Calculated properties

Task: estimate the hybrid DFT (HSE06) result for SnNb3Se6Te2 (P3m1) (at 4.5 GPa).
Answer: calculated band gap 0.0 eV